First-principles data

AgMg2AlTe4 (space group I-42m) / ensemble Monte Carlo (on r2SCAN's valleys corrected by HSE06) / drop in electron drift velocity from its peak to its value at twice the peak field 24 % / peak electron drift velocity 1.40 10⁷ cm/s / applied field needed to bring electrons to 90% of their highest drift velocity 23 kV/cm / Monte Carlo electron mobility along the field 760 cm²/Vs / field E_peak of maximum electron drift velocity 32 kV/cm / mean electron energy ⟨E⟩ (F = 20 kV/cm) 0.076 eV
SrZn2As2 (strontium zinc arsenide) (space group P-3m1) / ensemble Monte Carlo (on r2SCAN's valleys corrected by HSE06) (remark: with couplings borrowed from higher states) / drop in electron drift velocity from its peak to its value at twice the peak field 13 % / peak electron drift velocity 1.09 10⁷ cm/s / applied field needed to bring electrons to 90% of their highest drift velocity 18 kV/cm / Monte Carlo electron mobility along the field 720 cm²/Vs / mean electron energy ⟨E⟩ (F = 20 kV/cm) 0.091 eV / average electron velocity over the first 50 nm at 20 kV/cm 0.97 10⁷ cm/s
MgHg2Se2S (space group Cmc2_1) / ensemble Monte Carlo (on r2SCAN's valleys corrected by HSE06) / drop in electron drift velocity from its peak to its value at twice the peak field 30 % / peak electron drift velocity 1.79 10⁷ cm/s / applied field needed to bring electrons to 90% of their highest drift velocity 25 kV/cm / Monte Carlo electron mobility along the field 700 cm²/Vs / field E_peak of maximum electron drift velocity 33 kV/cm / mean electron energy ⟨E⟩ (F = 100 kV/cm) 1.115 eV
Sr2Mg(BO3)2 (space group C2/m) / ensemble Monte Carlo (on r2SCAN's valleys corrected by HSE06) / drop in electron drift velocity from its peak to its value at twice the peak field 12 % / peak electron drift velocity 1.56 10⁷ cm/s / applied field needed to bring electrons to 90% of their highest drift velocity 760 kV/cm / Monte Carlo electron mobility along the field 56 cm²/Vs / mean electron energy ⟨E⟩ (F = 300 kV/cm) 0.064 eV / average electron velocity over the first 50 nm at 300 kV/cm 0.924 10⁷ cm/s
MgZn2P2 (magnesium zinc phosphide) (space group P-3m1) / ensemble Monte Carlo (on r2SCAN's valleys corrected by HSE06) (remark: with couplings borrowed from higher states) / drop in electron drift velocity from its peak to its value at twice the peak field 26 % / peak electron drift velocity 1.34 10⁷ cm/s / applied field needed to bring electrons to 90% of their highest drift velocity 68 kV/cm / Monte Carlo electron mobility along the field 300 cm²/Vs / field E_peak of maximum electron drift velocity 98 kV/cm / mean electron energy ⟨E⟩ (F = 100 kV/cm) 0.264 eV
CuPt-ordered In0.5Ga0.5P / ensemble Monte Carlo (on r2SCAN's valleys corrected by HSE06) / drop in electron drift velocity from its peak to its value at twice the peak field 27 % / peak electron drift velocity 2.21 10⁷ cm/s / applied field needed to bring electrons to 90% of their highest drift velocity 11 kV/cm / Monte Carlo electron mobility along the field 3800 cm²/Vs / field E_peak of maximum electron drift velocity 15 kV/cm / mean electron energy ⟨E⟩ (F = 100 kV/cm) 0.693 eV
InSiTe3 (space group P-31m) / ensemble Monte Carlo (on r2SCAN's valleys corrected by HSE06) (remark: with couplings borrowed from higher states) / drop in electron drift velocity from its peak to its value at twice the peak field 15 % / peak electron drift velocity 0.52 10⁷ cm/s / applied field needed to bring electrons to 90% of their highest drift velocity 50 kV/cm / Monte Carlo electron mobility along the field 120 cm²/Vs / mean electron energy ⟨E⟩ (F = 100 kV/cm) 0.214 eV / average electron velocity over the first 50 nm at 100 kV/cm 0.67 10⁷ cm/s
AuInTe2 (gold indium telluride) (space group Ibam) / ensemble Monte Carlo (on r2SCAN's valleys corrected by HSE06) (remark: with imaginary phonons left out) / drop in electron drift velocity from its peak to its value at twice the peak field 24 % / peak electron drift velocity 0.77 10⁷ cm/s / applied field needed to bring electrons to 90% of their highest drift velocity 9.4 kV/cm / Monte Carlo electron mobility along the field 930 cm²/Vs / field E_peak of maximum electron drift velocity 14 kV/cm / average electron velocity over the first 50 nm at 100 kV/cm 2.11 10⁷ cm/s
3R-CuAlO2 / ensemble Monte Carlo (on r2SCAN's valleys corrected by HSE06) / drop in electron drift velocity from its peak to its value at twice the peak field 30 % / peak electron drift velocity 1.63 10⁷ cm/s / applied field needed to bring electrons to 90% of their highest drift velocity 190 kV/cm / Monte Carlo electron mobility along the field 300 cm²/Vs / field E_peak of maximum electron drift velocity 320 kV/cm / mean electron energy ⟨E⟩ (F = 300 kV/cm) 0.124 eV
Ga2TeS2 (space group I4_1md) / ensemble Monte Carlo (on r2SCAN's valleys corrected by HSE06) / drop in electron drift velocity from its peak to its value at twice the peak field 7 % / peak electron drift velocity 0.489 10⁷ cm/s / applied field needed to bring electrons to 90% of their highest drift velocity 99 kV/cm / Monte Carlo electron mobility along the field 74 cm²/Vs / mean electron energy ⟨E⟩ (F = 100 kV/cm) 0.069 eV / average electron velocity over the first 50 nm at 100 kV/cm 0.43 10⁷ cm/s
Ag2MgSiS4 (space group I-42m) / ensemble Monte Carlo (on r2SCAN's valleys corrected by HSE06) / drop in electron drift velocity from its peak to its value at twice the peak field 31 % / peak electron drift velocity 1.77 10⁷ cm/s / applied field needed to bring electrons to 90% of their highest drift velocity 68 kV/cm / Monte Carlo electron mobility along the field 390 cm²/Vs / field E_peak of maximum electron drift velocity 92 kV/cm / mean electron energy ⟨E⟩ (F = 100 kV/cm) 0.336 eV
Mg2In2S5 (magnesium indium sulfide) (space group P-3m1) / ensemble Monte Carlo (on r2SCAN's valleys corrected by HSE06) / drop in electron drift velocity from its peak to its value at twice the peak field 29 % / peak electron drift velocity 1.69 10⁷ cm/s / applied field needed to bring electrons to 90% of their highest drift velocity 100 kV/cm / Monte Carlo electron mobility along the field 220 cm²/Vs / field E_peak of maximum electron drift velocity 140 kV/cm / mean electron energy ⟨E⟩ (F = 100 kV/cm) 0.151 eV
Li2SnN2 (lithium tin nitride) (space group P-3m1) / ensemble Monte Carlo (on r2SCAN's valleys corrected by HSE06) / drop in electron drift velocity from its peak to its value at twice the peak field 29 % / peak electron drift velocity 2.42 10⁷ cm/s / applied field needed to bring electrons to 90% of their highest drift velocity 200 kV/cm / Monte Carlo electron mobility along the field 580 cm²/Vs / field E_peak of maximum electron drift velocity 290 kV/cm / mean electron energy ⟨E⟩ (F = 300 kV/cm) 0.391 eV
ordered In0.75Ga0.25P (space group P-43m) / ensemble Monte Carlo (on r2SCAN's valleys corrected by HSE06) / drop in electron drift velocity from its peak to its value at twice the peak field 15 % / peak electron drift velocity 2.09 10⁷ cm/s / applied field needed to bring electrons to 90% of their highest drift velocity 8.6 kV/cm / Monte Carlo electron mobility along the field 4000 cm²/Vs / mean electron energy ⟨E⟩ (F = 100 kV/cm) 0.810 eV / average electron velocity over the first 50 nm at 100 kV/cm 4.38 10⁷ cm/s
Ca2CdP2 (space group Cmc21) / ensemble Monte Carlo (on r2SCAN's valleys corrected by HSE06) / drop in electron drift velocity from its peak to its value at twice the peak field 12 % / peak electron drift velocity 1.11 10⁷ cm/s / applied field needed to bring electrons to 90% of their highest drift velocity 64 kV/cm / Monte Carlo electron mobility along the field 270 cm²/Vs / mean electron energy ⟨E⟩ (F = 100 kV/cm) 0.111 eV / average electron velocity over the first 50 nm at 100 kV/cm 1.10 10⁷ cm/s
Mg2CdSe3 (space group Cc) / ensemble Monte Carlo (on r2SCAN's valleys corrected by HSE06) / drop in electron drift velocity from its peak to its value at twice the peak field 34 % / peak electron drift velocity 1.77 10⁷ cm/s / applied field needed to bring electrons to 90% of their highest drift velocity 51 kV/cm / Monte Carlo electron mobility along the field 390 cm²/Vs / field E_peak of maximum electron drift velocity 66 kV/cm / mean electron energy ⟨E⟩ (F = 100 kV/cm) 0.816 eV